Computed values

According to HSE06 on r2SCAN+rVV10 geometries, In+Y co-substituted rocksalt AlN (cation-site fractions: 4.17% In, 4.17% Y) (stress-free, one quasi-random Al44In2Y2N48 cell) (remark: not checked against measurements) has a highest filled level relative to the wurtzite phase's (aligned at the anions) of 0.80 eV and a lowest empty level relative to the wurtzite phase's (aligned at the anions) of 0.91 eV.